Relaxed structures from a DFT study of these cases:
- a Si vacancy with added 3 H near the interface of pseudomorphic Si0.5Ge0.5 on Si(001)
- a Si vacancy near the interface of pseudomorphic Si0.5Ge0.5 on Si(001)

They can include metastable forms and reference structures, such as a clean host or a free molecule. Learned potentials proposed many of the starting structures, and made any amorphous part.

A periodic cell (Ge60H3Si179, net moment 1 μB), relaxed in HSE06:
242
Lattice="12.174 0 0 0 12.174 0 0 0 33.1968" pbc="T T T"
Ge 7.91 0.598 0.694
Si 11.593 1.82 0.678
Si 3.046 3.023 0.736
Si 6.674 4.268 0.675
Ge 10.345 5.474 0.67
Ge 1.835 6.672 0.72
Si 5.466 7.971 0.691
Ge 9.117 9.166 0.705
Ge 0.63 10.313 0.705
Si 4.27 11.575 0.73
Ge 0.025 0.023 2.114
Si 3.652 1.209 2.114
Ge 7.248 2.454 2.111
Ge 10.996 3.63 2.101
Si 2.413 4.816 2.114
Ge 6.073 6.113 2.053
Ge 9.786 7.32 2.132
Si 1.228 8.498 2.127
Si 4.893 9.766 2.098
Si 8.477 10.964 2.129
Si 1.864 0.617 3.515
Si 5.441 1.791 3.518
Ge 9.125 3.044 3.522
Si 0.625 4.259 3.521
Ge 4.228 5.477 3.5
Ge 7.896 6.732 3.527
Si 11.637 7.88 3.519
Ge 3.056 9.152 3.51
Si 6.679 10.366 3.511
Ge 10.315 11.558 3.509
Ge 1.22 2.429 4.943
Ge 4.857 3.619 4.942
Si 0.022 6.065 4.886
Si 3.643 7.307 4.9
Si 7.28 8.566 4.895
Ge 10.99 9.7 4.905
Si 2.464 11.008 4.903
Si 6.076 12.173 4.898
Ge 9.719 1.212 4.992
Ge 8.492 4.874 4.965
Si 7.841 0.618 6.325
Ge 10.391 5.478 6.345
Ge 1.84 6.661 6.31
Ge 5.469 7.905 6.288
Ge 9.116 9.09 6.319
Ge 0.642 10.423 6.331
Si 4.262 11.599 6.274
Si 11.571 1.816 6.373
Si 3.032 3.057 6.364
Si 6.68 4.219 6.351
Ge 3.651 1.215 7.742
Si 7.253 2.414 7.712
Si 10.987 3.625 7.721
Si 2.458 4.849 7.744
Ge 6.077 6.051 7.749
Ge 1.197 8.525 7.733
Ge 4.845 9.78 7.697
Ge 8.543 10.989 7.718
Si 0.001 0.04 7.781
Si 9.713 7.279 7.754
Si 5.478 1.866 9.142
Ge 9.12 3.015 9.068
Si 4.24 5.441 9.146
Si 7.915 6.694 9.119
Ge 6.693 10.371 9.147
Si 10.374 11.549 9.135
Si 1.812 0.619 9.154
Ge 0.624 4.236 9.152
Ge 11.519 7.904 9.175
Ge 3.028 9.153 9.177
Ge 9.726 1.183 10.541
Si 4.825 3.639 10.529
Ge 8.509 4.869 10.509
Si 10.905 9.755 10.546
Si 2.392 11.001 10.531
Ge 6.1 0.064 10.573
Si 1.256 2.409 10.564
Si 0.031 6.076 10.553
Ge 3.655 7.26 10.575
Ge 7.306 8.498 10.56
Si 3.043 3.04 11.945
Ge 6.66 4.22 11.945
Ge 10.367 5.493 11.936
Ge 0.573 10.366 11.93
Ge 4.205 11.604 11.946
Si 7.928 0.62 12.005
Ge 11.589 1.806 11.96
Si 1.816 6.63 11.958
Si 5.484 7.881 11.963
Si 9.117 9.187 11.952
Si 3.638 1.259 13.348
Si 2.42 4.832 13.345
Ge 1.211 8.481 13.326
Ge 4.876 9.725 13.333
Si 7.326 2.425 13.37
Ge 10.951 3.656 13.401
Ge 6.051 6.073 13.405
Ge 9.686 7.342 13.354
Si 8.552 10.982 13.351
Si 12.135 12.153 13.378
Ge 1.803 0.624 14.724
Ge 5.476 1.831 14.77
Si 9.091 3.069 14.77
Si 0.63 4.27 14.755
Si 4.198 5.428 14.768
Si 7.903 6.662 14.781
Ge 11.537 7.947 14.794
Ge 3.05 9.073 14.785
Ge 6.726 10.377 14.761
Si 10.34 11.555 14.761
Si 6.071 0.001 16.186
Ge 9.71 1.225 16.156
Ge 1.209 2.464 16.192
Si 4.857 3.668 16.173
Si 8.508 4.866 16.161
Ge 0.001 6.066 16.186
Si 3.627 7.215 16.159
Ge 7.302 8.489 16.181
Si 10.928 9.778 16.186
Ge 2.404 10.958 16.176
Si 6.686 4.27 17.532
Si 5.423 7.846 17.51
Si 4.248 11.587 17.536
Si 7.869 0.604 17.569
Si 11.542 1.826 17.58
Si 3.071 3.056 17.571
Si 10.315 5.451 17.555
Si 1.836 6.692 17.578
Si 9.139 9.125 17.572
Si 0.561 10.353 17.574
Si 4.762 9.686 18.789
Si 12.166 0.007 18.939
Si 3.663 1.227 18.928
Si 7.294 2.451 18.913
Si 10.941 3.649 18.933
Si 2.441 4.871 18.936
Si 6.083 6.08 18.921
Si 9.746 7.289 18.918
Si 1.202 8.524 18.921
Si 8.592 10.982 18.871
H 5.996 10.032 19.53
Si 1.831 0.623 20.28
Si 5.465 1.9 20.29
Si 9.126 3.023 20.287
Si 0.606 4.261 20.282
Si 4.258 5.503 20.292
Si 7.932 6.646 20.277
Si 11.565 7.897 20.285
Si 3.026 9.145 20.277
Si 10.342 11.56 20.304
H 7.141 9.556 20.84
H 6.524 11.258 20.802
Si 1.22 2.442 21.646
Si 8.534 4.84 21.649
Si 3.657 7.329 21.64
Si 10.965 9.726 21.647
Si 2.443 10.975 21.639
Si 6.075 0.155 21.718
Si 9.74 1.213 21.657
Si 4.861 3.699 21.661
Si 0.01 6.083 21.65
Si 7.392 8.399 21.727
Si 11.571 1.829 23.006
Si 3.042 3.055 23.009
Si 6.703 4.269 23.017
Si 10.357 5.474 23.009
Si 1.837 6.703 23.004
Si 5.484 7.915 23.012
Si 0.619 10.352 22.999
Si 4.261 11.583 23.011
Si 7.933 0.643 23.05
Si 9.18 9.107 23.053
Si 0.004 0.001 24.363
Si 3.651 1.229 24.372
Si 7.319 2.46 24.398
Si 10.966 3.653 24.371
Si 2.441 4.879 24.369
Si 6.093 6.093 24.377
Si 9.774 7.287 24.401
Si 1.227 8.528 24.364
Si 4.885 9.751 24.36
Si 8.528 10.955 24.372
Si 1.827 0.618 25.726
Si 5.482 1.832 25.73
Si 9.147 3.059 25.746
Si 0.616 4.27 25.73
Si 4.268 5.478 25.731
Si 7.924 6.697 25.735
Si 11.592 7.912 25.746
Si 3.056 9.138 25.716
Si 6.703 10.35 25.729
Si 10.354 11.569 25.728
Si 6.091 0.003 27.084
Si 9.748 1.22 27.092
Si 1.223 2.444 27.087
Si 4.876 3.653 27.091
Si 8.531 4.877 27.103
Si 0.016 6.089 27.102
Si 3.658 7.31 27.079
Si 7.311 8.524 27.088
Si 10.964 9.744 27.09
Si 2.443 10.963 27.076
Si 7.915 0.611 28.444
Si 11.575 1.832 28.447
Si 3.05 3.049 28.447
Si 5.482 7.909 28.438
Si 9.134 9.137 28.448
Si 0.621 10.357 28.439
Si 4.264 11.568 28.439
Si 6.702 4.258 28.452
Si 10.358 5.486 28.456
Si 1.841 6.703 28.453
Si 0.019 0.007 29.803
Si 3.655 1.219 29.801
Si 7.304 2.429 29.812
Si 10.965 3.654 29.809
Si 2.449 4.876 29.808
Si 6.084 6.084 29.802
Si 9.736 7.309 29.808
Si 1.225 8.536 29.801
Si 4.873 9.737 29.788
Si 8.524 10.964 29.805
Si 11.567 7.924 31.149
Si 10.361 11.576 31.149
Si 1.843 0.608 31.174
Si 5.469 1.829 31.169
Si 9.136 3.039 31.16
Si 0.626 4.257 31.161
Si 4.267 5.481 31.177
Si 7.903 6.699 31.161
Si 3.055 9.137 31.159
Si 6.688 10.351 31.152
Si 9.771 1.222 32.519
Si 1.241 2.437 32.534
Si 4.849 3.647 32.541
Si 8.487 4.856 32.505
Si 0.009 6.094 32.487
Si 3.672 7.321 32.523
Si 7.279 8.526 32.513
Si 10.959 9.751 32.499
Si 2.478 10.96 32.531
Si 6.058 12.165 32.515

A periodic cell (Ge60H3Si179, charge -1), relaxed in HSE06:
242
Lattice="12.174 0 0 0 12.174 0 0 0 33.1968" pbc="T T T"
Ge 7.904 0.596 0.692
Si 11.587 1.818 0.676
Si 3.04 3.021 0.733
Si 6.668 4.266 0.672
Ge 10.339 5.471 0.668
Ge 1.829 6.67 0.717
Si 5.46 7.969 0.688
Ge 9.111 9.164 0.703
Ge 0.624 10.31 0.703
Si 4.264 11.573 0.727
Ge 0.021 0.021 2.113
Si 3.649 1.207 2.112
Ge 7.244 2.454 2.109
Ge 10.993 3.628 2.1
Si 2.409 4.815 2.112
Ge 6.069 6.112 2.052
Ge 9.782 7.318 2.131
Si 1.224 8.496 2.126
Si 4.889 9.765 2.096
Si 8.474 10.963 2.128
Si 1.861 0.616 3.514
Si 5.438 1.79 3.518
Ge 9.122 3.042 3.522
Si 0.623 4.258 3.521
Ge 4.224 5.476 3.499
Ge 7.893 6.731 3.527
Si 11.634 7.878 3.519
Ge 3.054 9.152 3.509
Si 6.676 10.365 3.51
Ge 10.312 11.557 3.51
Ge 1.219 2.428 4.944
Ge 4.856 3.619 4.942
Si 0.021 6.065 4.887
Si 3.643 7.307 4.9
Si 7.28 8.566 4.895
Ge 10.989 9.7 4.907
Si 2.464 11.008 4.904
Si 6.075 12.172 4.898
Ge 9.718 1.212 4.994
Ge 8.492 4.874 4.965
Si 7.841 0.617 6.328
Ge 10.391 5.479 6.347
Ge 1.84 6.661 6.312
Ge 5.47 7.905 6.289
Ge 9.116 9.09 6.322
Ge 0.642 10.423 6.332
Si 4.263 11.599 6.275
Si 11.571 1.816 6.376
Si 3.032 3.057 6.366
Si 6.68 4.218 6.352
Ge 3.654 1.216 7.744
Si 7.255 2.415 7.714
Si 10.988 3.626 7.724
Si 2.461 4.851 7.747
Ge 1.2 8.527 7.736
Ge 4.849 9.781 7.699
Ge 8.546 10.99 7.723
Si 0.003 0.04 7.784
Ge 6.08 6.051 7.751
Si 9.715 7.279 7.758
Si 5.481 1.866 9.146
Ge 9.122 3.017 9.073
Si 4.244 5.441 9.148
Si 7.918 6.694 9.124
Si 10.378 11.55 9.14
Si 1.815 0.62 9.157
Ge 0.626 4.239 9.157
Ge 11.522 7.907 9.178
Ge 3.033 9.154 9.18
Ge 6.696 10.371 9.153
Ge 9.731 1.185 10.547
Si 4.83 3.64 10.533
Ge 8.511 4.87 10.517
Si 2.4 11.002 10.535
Ge 6.104 0.065 10.58
Si 1.263 2.413 10.567
Si 0.036 6.082 10.558
Ge 3.664 7.261 10.578
Ge 7.311 8.498 10.566
Si 10.912 9.756 10.553
Ge 10.37 5.503 11.94
Ge 0.585 10.365 11.934
Si 7.934 0.621 12.011
Ge 11.598 1.81 11.963
Si 3.048 3.043 11.951
Ge 6.662 4.219 11.956
Si 1.825 6.633 11.96
Si 5.49 7.884 11.973
Si 9.123 9.189 11.959
Ge 4.212 11.602 11.956
Ge 1.236 8.484 13.332
Ge 4.886 9.727 13.349
Si 3.643 1.262 13.353
Si 7.326 2.421 13.381
Ge 10.961 3.666 13.4
Si 2.432 4.839 13.352
Ge 6.053 6.074 13.415
Ge 9.685 7.346 13.367
Si 8.557 10.983 13.359
Si 12.154 12.158 13.379
Ge 1.821 0.612 14.737
Ge 5.477 1.819 14.785
Si 9.101 3.08 14.764
Si 0.639 4.276 14.759
Si 4.201 5.444 14.787
Si 7.897 6.675 14.798
Ge 11.557 7.943 14.785
Ge 3.065 9.076 14.809
Ge 6.737 10.38 14.779
Si 10.358 11.56 14.752
Ge 9.733 1.241 16.137
Ge 1.226 2.467 16.188
Si 4.862 3.669 16.173
Si 8.508 4.87 16.165
Ge 0.015 6.071 16.195
Si 3.669 7.237 16.197
Ge 7.286 8.491 16.213
Si 10.969 9.779 16.167
Ge 2.464 10.968 16.211
Si 6.063 12.165 16.214
Si 7.899 0.628 17.529
Si 6.683 4.281 17.538
Si 9.18 9.128 17.528
Si 11.56 1.832 17.572
Si 3.084 3.048 17.575
Si 10.317 5.459 17.556
Si 1.852 6.704 17.583
Si 5.405 7.954 17.604
Si 0.595 10.349 17.567
Si 4.306 11.49 17.626
Si 8.638 10.998 18.821
Si 0.024 0.011 18.927
Si 3.682 1.201 18.911
Si 7.296 2.449 18.905
Si 10.945 3.65 18.928
Si 2.447 4.87 18.932
Si 6.069 6.105 18.905
Si 9.736 7.3 18.915
Si 1.217 8.528 18.938
Si 5.031 9.767 19.042
H 7.446 10.577 19.587
Si 3.087 9.165 20.214
Si 1.852 0.619 20.277
Si 5.465 1.887 20.284
Si 9.124 3.026 20.28
Si 0.608 4.261 20.277
Si 4.258 5.509 20.292
Si 7.912 6.655 20.269
Si 11.56 7.896 20.272
Si 10.379 11.571 20.28
H 6.29 11.165 20.819
H 6.879 9.486 20.86
Si 9.735 1.207 21.641
Si 1.216 2.435 21.636
Si 4.857 3.693 21.648
Si 8.525 4.847 21.636
Si 0 6.083 21.642
Si 3.638 7.347 21.62
Si 10.955 9.725 21.632
Si 2.44 10.948 21.619
Si 6.03 0.134 21.724
Si 7.337 8.387 21.735
Si 7.917 0.621 23.023
Si 11.562 1.826 22.997
Si 3.036 3.051 23.002
Si 6.694 4.264 23.008
Si 10.347 5.472 22.999
Si 1.83 6.704 22.99
Si 5.455 7.883 23.028
Si 9.151 9.113 23.024
Si 0.611 10.348 22.983
Si 4.223 11.587 23.025
Si 3.625 1.23 24.38
Si 7.309 2.444 24.376
Si 10.954 3.65 24.362
Si 2.429 4.878 24.358
Si 6.073 6.072 24.387
Si 9.755 7.293 24.379
Si 1.214 8.525 24.353
Si 4.868 9.744 24.354
Si 8.516 10.949 24.363
Si 12.167 12.169 24.353
Si 1.804 0.617 25.729
Si 5.471 1.826 25.72
Si 9.132 3.05 25.732
Si 0.605 4.267 25.72
Si 4.249 5.463 25.735
Si 7.913 6.693 25.725
Si 11.575 7.91 25.731
Si 3.041 9.133 25.711
Si 6.689 10.344 25.72
Si 10.342 11.565 25.718
Si 9.736 1.216 27.084
Si 1.206 2.443 27.086
Si 4.864 3.642 27.091
Si 8.521 4.871 27.091
Si 0.003 6.088 27.091
Si 3.644 7.305 27.074
Si 7.301 8.52 27.08
Si 10.952 9.741 27.081
Si 2.429 10.958 27.072
Si 6.081 12.172 27.076
Si 7.904 0.608 28.437
Si 11.56 1.83 28.445
Si 3.037 3.041 28.445
Si 6.692 4.255 28.445
Si 10.347 5.48 28.448
Si 1.828 6.699 28.446
Si 5.471 7.905 28.431
Si 9.123 9.133 28.441
Si 0.608 10.353 28.434
Si 4.253 11.565 28.433
Si 0.009 0.004 29.799
Si 3.645 1.213 29.799
Si 7.295 2.426 29.806
Si 10.954 3.652 29.806
Si 2.439 4.872 29.802
Si 6.076 6.081 29.797
Si 9.727 7.306 29.8
Si 1.215 8.532 29.797
Si 4.864 9.733 29.783
Si 8.515 10.961 29.8
Si 11.558 7.92 31.145
Si 6.679 10.348 31.148
Si 10.352 11.573 31.146
Si 1.833 0.603 31.172
Si 5.461 1.826 31.165
Si 9.126 3.036 31.158
Si 0.618 4.253 31.157
Si 4.258 5.478 31.172
Si 7.895 6.696 31.156
Si 3.047 9.133 31.154
Si 9.765 1.22 32.517
Si 1.235 2.434 32.531
Si 4.842 3.645 32.537
Si 8.479 4.854 32.502
Si 0.003 6.091 32.483
Si 3.666 7.319 32.519
Si 7.273 8.524 32.509
Si 10.952 9.747 32.495
Si 2.471 10.956 32.528
Si 6.051 12.162 32.511
